DFT results

r2SCAN gives F at the Mo/TaN coincidence phase boundary, (110) plane of Mo against the N-terminated (0001) plane of WC-type TaN (one solute atom per 1.05 nm², matched at 15:14 surface cells, rotated by 0.4°, TaN strained by 1.4% and -0.7%) (remark: not checked against measurements; an idealized interface, with no sites tried inside the TaN; the fracture surfaces are metastable; the host has moments that may be an artifact) a ΔE_seg^s, bulk Mo substitutional site → Mo fracture surface (negative if segregation is favored) of -5.88 eV.